DFT results

GGA-PBEsol predicts that a (100) slab of hafnium zirconate [#119] (film 4.0 angstroms in thickness) has an ionization potential (IP) of 7.38 eV.
GGA-PBEsol predicts that the (001) surface of ZrOS [P213] (11.4 Å film) has a mean nearest-neighbour (NN) spacing of 2.177 Å, a slab thickness between the outermost nuclei of 9.783 Å and a minimum distance between any two atoms of 1.897 Å.
PBE+D3(BJ) predicts that HfSSe [P3m1] has a length of lattice vector a of 3.655 Å, a unit-cell parameter c of 5.926 Å, a ρ of 7.013 g/cm3, a mean nearest-neighbour (NN) spacing of 2.579 Å and an average distance d_avg from Se to the 3 nearest atoms of 2.668 Å.
GGA-PBEsol gives Ti2Ni2GeSi [P21/m] (remark: doubtful: the average over energy may be far from the value at the Fermi level itself, and can even change the other way) a density of states within about 0.4 eV of the Fermi energy of 0.571 states/eV per atom.